Ta2SeI6 [P-1, no. 2] | r2SCAN+rVV10 | net magnetic moment 0.00 μB per atom
Na4CoO4 [P-42_1c, no. 114] | r2SCANh | net magnetic moment 0.56 μB per atom
IrB [P63/mmc] | r2SCAN | net magnetic moment 0.00 μB per atom
Be2SbF7 [C2/m, no. 12] | r2SCAN | net magnetic moment 0.00 μB per atom